compound; symmetry; system; method; result
tetragonal TiVSi; P4/nmm; -2% [100] uniaxial strain; MACE-MPA-0 (machine-learned potential); "energy relative to the unstrained cell 0.177 meV/atom; uniaxial stress, positive in tension -0.318 GPa"
WRu4Al3; I4/mmm; -2.25% uniaxial strain along [100], other dimensions held; r²SCAN+D3(BJ); "density of states within about 0.2 eV of the Fermi level 0.279 states/eV per atom; uniaxial stress, positive in tension -10.91 GPa"